| Crystal | Case | Theory | Remark | Defect charge state in electronic equilibrium with the electrode [e] |
|---|---|---|---|---|
| V_O in TaN(001)/a-SiO₂/TaN(001) with 4.0 additional O/nm² | within the amorphous SiO₂ layer, d = 5.8 Å from the electrode's outermost plane, interface 2, 2 Si neighbours, 8.0×10¹³ cm^-2 | LAK | one site in one model | 0.00 |